Computed values

orthorhombic Hf0.5Zr0.5O2(100) film on an amorphous SiO2 substrate, Zr atom (bonded to 6 O at 2.02 to 2.32 Å; 2.2 Å from the defect's centre; 6.3 Å into the orthorhombic Hf0.5Zr0.5O2 from the interface) at an O vacancy (charge 0; 4.5 Å into the orthorhombic Hf0.5Zr0.5O2 from the interface) in a stack; HSE06 hybrid DFT (remark: one small model of the interface; the alloy is an ordered stand-in); intrinsic-atomic-orbital (IAO) charge of Zr (ground state): 1.38 e
I-precovered Mo(321) (6.3 × 10¹⁴ I cm⁻²): H2* → 2 H*, in-plane cell area 1.11 nm²; r2SCAN+rVV10//rev-vdW-DF2 (remark: the same calculation in rev-vdW-DF2 missed its lab check on clean surfaces' barriers; an adsorbed state may be short-lived; getting through the layer probably has a higher barrier; the saddle is mainly another motion than the bond's breaking; the top lies below the separated reactants or products); activation barrier from the adsorbed reactant: -0.08 eV
hafnium zirconate (Pc), Mg dopant on a Hf site complexed with a F dopant on an O site, polar orthorhombic phase, Hf and Zr in alternate (001) planes, charge 0, spin 1/2, on the O site with 1 Hf and 2 Zr at a mean 2.11 Å, about C1 symmetry, nucleus: O with 1 Mg at 2.10 Å, 1 Hf at 2.26 Å and 1 Zr at 2.27 Å, with the most spin; HSE06 hybrid DFT (remark: this charge is never the stable one); principal ¹⁷O hyperfine value (smallest in size): 78.3 MHz; principal ¹⁷O hyperfine value (middle in size): 79.8 MHz; principal ¹⁷O hyperfine value (largest in size): -298 MHz; core-polarization part of the isotropic ¹⁷O hyperfine coupling: 107 MHz
isolated Ga adatom on TiN(111) with O adsorbed at full coverage on the would-be N sites of the next layer; rev-vdW-DF2 (remark: the same calculation in r2SCAN+rVV10 missed its lab check on barriers; an idealized termination); hopping diffusion barrier in the easiest direction: 0.035 eV
gas-phase ligand exchange Sn(CH3)4 + Si(CH3)3(N(CH3)2) → Sn(N(CH3)2)(CH3)3 + Si(CH3)4; transition-state theory with Eckart tunneling on r2SCAN-D4//ωB97X-D3(BJ) (remark: not checked against measurements); log10 of the rate constant in cm³ molecule⁻¹ s⁻¹ (100 °C, high-pressure limit): -46.7; log10 of the rate constant in cm³ molecule⁻¹ s⁻¹ (200 °C, high-pressure limit): -40.5; log10 of the rate constant in cm³ molecule⁻¹ s⁻¹ (300 °C, high-pressure limit): -36.4; log10 of the rate constant in cm³ molecule⁻¹ s⁻¹ (400 °C, high-pressure limit): -33.5
water-only wet step that hydrolyses the Si-O bond of Si(CH2CH2CF3)(CH3)2-OSiH3 (silylated oxide or low-k film cluster model), associative mechanism, in pure water, 3 extra water molecules treated explicitly; ωB97M-V/C-PCM//B3LYP-D4 (remark: this method missed its lab check); Gibbs energy of the reactant complex relative to the separated reactants (25 °C): 33.4 kJ/mol; Gibbs energy of the first transition state relative to the separated reactants (Si-O forms, 25 °C): 148.3 kJ/mol; Gibbs energy of the intermediate relative to the separated reactants (adduct, 25 °C): 143.8 kJ/mol; Gibbs energy of the second transition state relative to the separated reactants (Si-O breaks and H transfer, 25 °C): 149.0 kJ/mol; Gibbs energy of the product complex relative to the separated reactants (25 °C): 33.0 kJ/mol
model 4 of SiO2 on polar 4H-SiC surfaces, C atom (bonded to 1 H at 1.08 Å and 3 C at 1.62 to 1.66 Å; 1.2 Å from the defect's centre; 0.9 Å into the 4H-SiC from the interface at the Si face (0001) of 4H-SiC) at a regular C-C bond with added 2 F (charge -2; 0.2 Å into the amorphous SiO2 from the interface at the Si face (0001) of 4H-SiC) in a stack; r2SCAN ΔSCF on HSE06 geometries (remark: atoms' shifts narrowly missed their lab check; one small model of the interface; the passivant doesn't stay bonded at the defect); core-level C 1s binding-energy shift (relative to the mean line inside the 4H-SiC without the defect): 1.42 eV
aqueous H3PO4 etching of the Si–O bond of Si(OH)3-OCH3 (cluster model of deposited SiO2), explicit solvation by 3 further H2O, 1 mol dm⁻³ etchant, by an associative mechanism; LC-ωPBE-D3(BJ)/SMD//B3LYP-D4 (remark: this method missed its lab check); Gibbs energy of the reactant complex relative to the separated reactants (25 °C): 8.3 kJ/mol; Gibbs energy of the first intermediate relative to the separated reactants (adduct, 25 °C): 49.4 kJ/mol; Gibbs energy of the second transition state relative to the separated reactants (H transfer, 25 °C): 63.3 kJ/mol; Gibbs energy of the second intermediate relative to the separated reactants (adduct, 25 °C): 47.3 kJ/mol; Gibbs energy of the product complex relative to the separated reactants (25 °C): 10.7 kJ/mol
the reaction cyclo[CH2CH2CH2CH2CH2]* → cyclo[CH2CH2CH2CH2CH]* + H* on Pt(111); optB88-vdW//rev-vdW-DF2 (remark: the same calculation in rev-vdW-DF2 missed its lab check); activation barrier from the adsorbed reactant: 0.74 eV; energy of the transition state relative to the gas-phase reactant: 0.01 eV
α-cristobalite SiO2(101) with 4.9 OCH3 per nm², etch step (*O)3Si(OCH3) + HF(g) + NH3(g) → (*O)2SiF(OCH3) + *OH + NH3(g) (HF breaking the Si-O back bond, with NH3 as the proton's relay), 1.63 nm² cell; r2SCAN+rVV10 (remark: not checked against measurements; a better way to the gas may need less); desorption energy of the gaseous product: 0.61 eV
reaction Cu(CF3C(O)CC(CF3)O)(hfac)* → Cu(hfac)* + CF3C(O)CC(CF3)O* on Al/Cu-terminated θ-CuAl2(101), hfac: hexafluoroacetylacetonate; RPBE//rev-vdW-DF2 (remark: this method puts whole depositions too far uphill; the surface itself rearranges); reaction energy (each species adsorbed separately): -0.55 eV
Os–Hg pair (neutral atoms, isolated), head-on approach along the lowest potential curve found, at the stated c.m. energy; scalar-relativistic CCSD(T) (remark: not checked against measurements); distance of closest approach (at 300 eV): 1.029 Å